VZn2Al (#123) was studied in r2SCAN, where its shear modulus equals 86.5 GPa, its Young's modulus equals 203 GPa, its Poisson ratio equals 0.17, its density equals 6.24 g/cm³, its hydrostatic bulk modulus equals 104 GPa and its universal anisotropy index equals 0.19.